Computed values

When the etch step *Ni + *OH + HBr(g) → *Ni-Br + H2O(g) (HBr turning OH into H2O; once the site has reacted with 1 HBr) on bare (100) facet of NiO (1.38 nm² supercell) is calculated with r2SCAN+rVV10 (remark: no Hubbard U), the Bader charge on the reacting O atom in the transition state is -1.26 e, the Bader charge on the reacting Br atom in the transition state is -0.42 e and the Bader charge on the reacting H atom in the transition state is 0.38 e. We ran r2SCAN+rVV10 on the etch step (*O)SiF3 + HF(g) → *OH + SiF4(g) (HF breaking the last Si-O back bond; once the site has reacted with 1 HF) on α-quartz SiO2(0001) with 9.7 F per nm² (1.44 nm² cell) (remark: charges from the smooth valence density) and found that its Bader charge on the reacting O in the TS is -1.56 e, its Bader charge on the reacting Si in the TS is 3.29 e, its Bader charge on the reacting F in the TS is -0.79 e and its Bader charge on the reacting H in the TS is 0.70 e. When the reaction O-H* + MoO2Cl2 → O-MoO2Cl* + HCl at a full inhibitor layer of bis(dimethylamino)dimethylsilane (bound by SiMe2(NMe2)2 + H* → SiC4H12N* + C2H7N; 1.8 per nm²) on amorphous Al₂O₃ with 7.2×10¹⁴ OH/cm² (surface cell area 1.11 nm²) is calculated with r2SCAN+rVV10 (remark: one patch of a glass that a learned potential made; the slab has a lower form), the Bader charge on the reacting O atom in the transition state is -1.30 e, the Bader charge on the reacting H atom in the transition state is 0.51 e, the Bader charge on the reacting Mo atom in the transition state is 2.58 e and the Bader charge on the reacting Cl atom in the transition state is -0.57 e. We ran r2SCAN+rVV10 on the etch step *W + *OH + HCl(g) → *W-Cl + H2O(g) (HCl turning OH into H2O; once the site has reacted with 1 HCl) on W(110), with half a layer of O in threefold hollows (2×1) (1.13 nm² supercell) and found that its Bader charge on the reacting O atom in the transition state is -1.21 e, its Bader charge on the reacting Cl atom in the transition state is -0.41 e and its Bader charge on the reacting H atom in the transition state is 0.41 e. We ran r2SCAN+rVV10 on the reaction O-H* + Ru(cymene)(chd) → O-Ru(cymene)(chd·H)* (Ru(cymene)(chd) = (1,3-cyclohexadiene)(p-cymene)ruthenium) on (0001) surface of β-Si₃N₄ with 6.0 OH and 6.0 NH groups per square nanometre (surface cell area 1.50 nm²) (remark: the slab has a lower form) and found that its Bader charge on the reacting O atom in the transition state is -1.57 e, its Bader charge on the reacting H atom in the transition state is 0.13 e, its Bader charge on the reacting Ru atom in the transition state is 0.82 e and its Bader charge on the reacting C atom in the transition state is -0.09 e. We ran r2SCAN+rVV10 on the reaction O-[C4H12NSi]* + HfCl4 → O-HfCl3* + [C4H12NSi]Cl* at a full inhibitor layer of bis(dimethylamino)dimethylsilane (bound by SiMe2(NMe2)2 + H* → SiC4H12N* + C2H7N; 2.0 per nm²) on amorphous TiO2 with 4.1 OH per nm² (1.46 nm² cell) (remark: one patch of a glass that a learned potential made) and found that its Bader charge on the reacting O atom in the transition state is -1.33 e, its Bader charge on the reacting Si atom in the transition state is 2.98 e, its Bader charge on the reacting Hf atom in the transition state is 2.54 e and its Bader charge on the reacting Cl atom in the transition state is -0.72 e. We ran r2SCAN+rVV10 on the reaction O-H* + Hf(NMe2)4 → O-Hf(NMe2)3* + HNMe2 (Hf(NMe2)4 = tetrakis(dimethylamido)hafnium) at a full inhibitor layer of (dimethylamino)trimethylsilane (bound by SiMe3(NMe2) + H* → SiC3H9* + C2H7N; 2.5 per nm²) on native-oxide model for ruthenium consisting of a disordered RuO₂ layer on Ru(0001) with 3.8 OH per square nanometre (surface cell area 1.57 nm²) (remark: a surface atom is drawn up, over an unknown barrier; its electronic state is in doubt; one patch of a glass that a learned potential made) and found that its Bader charge on the reacting O atom in the transition state is -1.20 e, its Bader charge on the reacting H atom in the transition state is 0.58 e, its Bader charge on the reacting Hf atom in the transition state is 2.49 e and its Bader charge on the reacting N atom in the transition state is -1.23 e. We ran r2SCAN+rVV10 on the reaction O-[C3H9Si]* + HfCl4 → O-HfCl3* + [C3H9Si]Cl at a full inhibitor layer of (dimethylamino)trimethylsilane (bound by SiMe3(NMe2) + H* → SiC3H9* + C2H7N; 2.5 per nm²), less one molecule per cell, on amorphous Si2N2O with 1.7 NH2, 3.4 OH and 3.4 NH per nm² (1.18 nm² cell) (remark: one patch of a glass that a learned potential made; the slab has a lower form) and found that its Bader charge on the reacting O atom in the transition state is -1.56 e, its Bader charge on the reacting Si atom in the transition state is 2.87 e, its Bader charge on the reacting Hf atom in the transition state is 2.58 e and its Bader charge on the reacting Cl atom in the transition state is -0.67 e. We ran r2SCAN+rVV10 on the reaction HfCl4 → HfCl3* + Cl* at a full inhibitor layer of bis(dimethylamino)dimethylsilane (bound by SiMe2(NMe2)2 + H* → SiC4H12N* + C2H7N; 1.7 per nm²) on amorphous HfO₂ with 6.7×10¹⁴ OH/cm² (surface cell area 1.19 nm²) (remark: includes a rearrangement of the surface; one patch of a glass that a learned potential made) and found that its Bader charge on the reacting O atom in the transition state is -1.31 e and its Bader charge on the reacting Cl atom in the transition state is -0.75 e. We ran r2SCAN+rVV10 on the reaction O-[C4H13NSi]* + HfCl4 → O-HfCl3* + [C4H13NSi]Cl at a full inhibitor layer of bis(dimethylamino)dimethylsilane (bound by SiMe2(NMe2)2 + 2 H* → SiC4H13N* + C2H7N; 2.0 per nm²), less one molecule per cell, on amorphous WO3 with 4.1 OH per nm² (a model of tungsten's native oxide) (1.46 nm² cell) (remark: one patch of a glass that a learned potential made) and found that its Bader charge on the reacting O atom in the transition state is -1.25 e, its Bader charge on the reacting Si atom in the transition state is 2.95 e, its Bader charge on the reacting Hf atom in the transition state is 2.56 e and its Bader charge on the reacting Cl atom in the transition state is -0.72 e. When the reaction O-H* + HfCl4 → O-HfCl3* + HCl at a full inhibitor layer of acetylacetone (enol) (bound by Hacac + OH* → C5H7O2* + H2O; 2.8 per nm²) on Cu2O(100) with 5.6 bridging OH per nm² (a model of copper's native oxide) (1.43 nm² cell) is calculated with r2SCAN+rVV10, the Bader charge on the reacting O atom in the transition state is -1.24 e, the Bader charge on the reacting H atom in the transition state is 0.38 e, the Bader charge on the reacting Hf atom in the transition state is 2.56 e and the Bader charge on the reacting Cl atom in the transition state is -0.40 e. When the reaction C5H13O2Si* + H2 → C5H14O2Si + H* at a full inhibitor layer of trimethoxy(propyl)silane (bound by Si(nPr)(OMe)3 + H* → SiC5H13O2* + CH4O; 1.6 per nm²) on amorphous Ta₂O₅ with 4.7×10¹⁴ OH/cm² (surface cell area 1.27 nm²) is calculated with r2SCAN+rVV10 (remark: one patch of a glass that a learned potential made; the slab has a lower form), the Bader charge on the reacting O atom in the transition state is -1.40 e and the Bader charge on the reacting Si atom in the transition state is 3.18 e. When the reaction O-H* + SiMe3(NMe2) → O-SiMe3* + HNMe2 (first ligand exchange) on GaAs(110) with adsorbed OH (one per top Ga) and H (one per top As) (1.35 nm² supercell) is calculated with r2SCAN+rVV10, the Bader charge on the reacting O atom in the transition state is -1.28 e, the Bader charge on the reacting H atom in the transition state is 0.52 e, the Bader charge on the reacting Si atom in the transition state is 2.97 e and the Bader charge on the reacting N atom in the transition state is -1.38 e. When the etch step *MoO2 + *O → MoO3(g) (the Mo is an adatom, and takes O from the terrace) on (110) surface of molybdenum carrying 8.0 O per nm² on the terrace (1.12 nm² supercell) is calculated with r2SCAN+rVV10 (remark: the saddle may be that of another motion), the Bader charge on the reacting O atom in the transition state is -1.10 e. When the reaction O-[C3H9Si]* + MoO2Cl2 → O-MoO2Cl* + [C3H9Si]Cl at a full inhibitor layer of (dimethylamino)trimethylsilane (bound by SiMe3(NMe2) + H* → SiC3H9* + C2H7N; 3.0 per nm²) on hydroxylated m-ZrO₂(1̄11) slab carrying 4.5 bridging OH per nm² (surface cell area 1.33 nm²) is calculated with r2SCAN+rVV10, the Bader charge on the reacting O atom in the transition state is -1.25 e, the Bader charge on the reacting Si atom in the transition state is 2.96 e, the Bader charge on the reacting Mo atom in the transition state is 2.59 e and the Bader charge on the reacting Cl atom in the transition state is -0.65 e. When the reaction [C6H15O3Si]* + Ru(EtCp)2 → EtCp* + [C6H15O3Si]Ru(EtCp)* (Ru(EtCp)2 = bis(ethylcyclopentadienyl)ruthenium) at a full inhibitor layer of trimethoxy(propyl)silane (bound by Si(nPr)(OMe)3 → SiC6H15O3* + ½ H2; 1.9 per nm²) on clean (0001) surface of ruthenium (surface cell area 1.57 nm²) is calculated with r2SCAN+rVV10, the Bader charge on the reacting O atom in the transition state is -1.37 e.